[r2SCAN] Pd-doped Σ7 (321)[-111] symmetric tilt grain boundary in bcc Mo, solute on the Mo site 2.3 Å away from the interface plane, boundary area of 0.93 nm² per solute atom (remark: this method missed its lab check): segregation energy relative to a substitutional site in bulk Mo (negative = favorable segregation) = -0.40 eV